DFT results

Formula & System & Theory & Remark & Result \\
\hline
tetragonal P42/nmc phase of ZrO₂ with Al (12.5% of cation sites) and Ti (6.25% of cation sites), charge-balanced by vacancies on 3.12% of the O sublattice & unstressed, disorder represented by a single Zr₂₆Al₄Ti₂O₆₂ quasirandom cell & r²SCAN+rVV10 & the tetragonal cell is distorted, and is tetragonal only on average & ECN of Al 4.4; mean bond distance of Al to its bonded neighbours 1.823 Å; ECN of Zr 6.4; mean bond distance of Zr to its bonded neighbours 2.137 Å; ECN of Ti 4.6; mean bond distance of Ti to its bonded neighbours 1.909 Å \\
hydrogen interstitial (H_i) in amorphous Ga-Zn oxide with Ga:Zn = 1:1 & charge +1, hydroxyl configuration, O coordinated to Ga at 1.85 Å and Zn at 1.97 Å, second-nearest O to H at 2.16 Å & r2SCAN & a learned potential made the glass; this method's wavenumbers just missed their lab check & harmonic O–H bond-stretching wavenumber 3631 cm⁻¹; O–H bond length 0.971 Å; Bader charge of H 0.62 e \\
Si(100)-(2×1):H with one H bonded to each Si of every dimer & band of the Si-H stretch of SiH bonded to three Si (4 modes per cell) at the reacting site before the step Si-H* + SiCl4 → Si-SiCl3* + HCl, lateral cell size 1.2 nm² & PBEsol & - & mean internuclear distance r of the bonds taking part in the stretch 1.506 Å \\
substitutional Sn on the B site (Sn_B) in freestanding monolayer h-BN & - & r²SCAN+rVV10 with spin–orbit coupling & such values missed their lab check & (-1/0) defect level above the top of the valence band 2.01 eV; defect level ε(0/-1) with respect to the vacuum level -4.03 eV \\